Q: What does r2SCAN give for Rb$_2$TeO$_2$F$_4$ (101) (I4/m) (15.3 Å thick)?
A: The electron affinity χ is 2.56 eV.

Q: What does PBEsol give for the (100) surface of MgZn2S2Te (Imm2) (10.0 Å film)?
A: The electron affinity χ is 3.56 eV.

Q: What does HSE06 give for Pb$_3$Sn$_2$Se$_4$Te (11-20) (R3m) (6.5 Å thick)?
A: The electron affinity χ is 3.82 eV.

Q: What does PBEsol give for the (110) surface of Pb2Sn4S3Se3 (P2/m) (7.2 Å film)?
A: The electron affinity χ is 4.46 eV.

Task: estimate the HSE06 result for the (10-11) surface of NaMnCl$_3$ (sodium manganese chloride) (R-3) (5.4 Å thick).
Answer: electron affinity χ 1.99 eV

Task: estimate the r2SCAN result for Rb$_4$SSe (11-20) (R-3m) (8.3 Å thick).
Answer: electron affinity χ 1.51 eV

Q: What does SOGGA give for Pb$_3$SnSe$_3$Te (110) (P4mm) (15.7 Å thick)?
A: The electron affinity χ is 3.89 eV.

Q: What does HSE06 give for U$_2$N$_2$Te (101) (I4/mmm) (7.3 Å thick) (remark: doubtful)?
A: The electron affinity χ is 1.79 eV.

Q: What does r²SCAN+D3(BJ)-ATM give for Cd$_3$STe$_2$ (11-20) (P3m1) (11.1 Å thick)?
A: The electron affinity χ is 3.98 eV.

Q: What does HSE06 give for AgPb$_2$ClBr$_4$ (100) (C2/m) (17.8 Å thick)?
A: The electron affinity χ is 4.05 eV.

Task: estimate the r²SCAN+rVV10 result for an atomically thin sheet of In$_2$ZrI$_6$ (indium zirconium iodide) (R-3) (3 layers thick).
Answer: electron affinity χ 4.19 eV

Task: estimate the r²SCAN+D3(BJ) result for an atomically thin sheet of HfZrSnS$_6$ (hafnium zirconium tin sulfide) (R3) (2 layers thick).
Answer: electron affinity χ 5.86 eV

Q: What does HSE06 give for the (001) surface of AuAlS$_2$ (gold aluminum sulfide) (C2/c) (14.6 Å thick)?
A: The electron affinity χ is 3.85 eV.

Q: What does mBEEF give for a film with its surfaces parallel to the (100) planes of YInGaN$_3$ (yttrium indium gallium nitride) (slab thickness of about 11 Å, indexed in the ordered cell, N atoms nearest the surface replaced with P)?
A: The electron affinity χ is 5.60 eV.

Task: estimate the PBEsol result for the (110) surface of Sr$_2$RuH$_6$ (strontium ruthenium hydride) (Fm-3m) (8.0 Å thick).
Answer: electron affinity χ 2.10 eV

Task: estimate the r2SCAN result for MgZn$_3$SSe$_3$ (11-20) (P3m1) (9.9 Å thick).
Answer: electron affinity χ 3.37 eV

Q: What does r²SCAN+D3(BJ) give for the (100) surface of ScAgSe$_2$ (scandium silver selenide) (P2$_1$2$_1$2$_1$) (6.0 Å thick)?
A: The electron affinity χ is 4.20 eV.

Task: estimate the LDA result for an atomically thin sheet of Hf$_5$S$_5$Se$_3$Te$_2$ (Cm) (2 layers thick) (remark: doubtful).
Answer: electron affinity χ 5.06 eV

Task: estimate the rVV10 result for an atomically thin sheet of Ca$_2$MnI$_6$ (calcium manganese iodide) (R-3) (1-layer slab).
Answer: electron affinity χ 4.20 eV

Task: estimate the LDA result for a sheet of CoI3 (R-3) (1 layer).
Answer: electron affinity χ 4.82 eV

Q: What does HSE06+D3 give for an atomically thin sheet of As$_2$Se$_3$ (P-3m1) (3 layers thick)?
A: The electron affinity χ is 4.47 eV.

Task: estimate the HSE06 result for the (100) surface of KAgSe (P4/nmm) (13.3 Å film).
Answer: electron affinity χ 2.68 eV

Q: What does r2SCAN give for the (100) surface of Sn2HgS3 (I4/mmm) (7.9 Å film)?
A: The electron affinity χ is 3.53 eV.

Q: What does PBEsol give for the (100) surface of YNiF$_5$ (yttrium nickel fluoride) (C2/c) (8.1 Å thick) (remark: not the ground state)?
A: The electron affinity χ is 5.98 eV.